{"formula": "ordered MgSn0.5Si0.5N2", "sg": "I-42m", "xc": "r²SCAN", "shear modulus [GPa]": 87, "Young's modulus [GPa]": 221}